Simulation summary

crystal & case & theory & remark & energy of the transition state relative to the neutral passivated site alone and a hole at the valence edge of Si0.75Ge0.25 [eV] & energy of the final state relative to the neutral passivated site alone and a hole at the valence edge of Si0.75Ge0.25 [eV] \\
\hline
silicon dangling bond back-bonded to one silicon and two germanium atoms near the interface of HfO$_2$/SiO$_2$ on Si$_{0.75}$Ge$_{0.25}$(001) biaxially strained to match silicon & 0.6 Å into the Si0.75Ge0.25 from interface 4, the lower (001) face of Si0.75Ge0.25 against SiO2, total charge +1, reaction: Si-H → bare Si + H in a nearby bond & HSE06 & one path at one site in one model; this method missed its lab check & 2.58 & 1.85 \\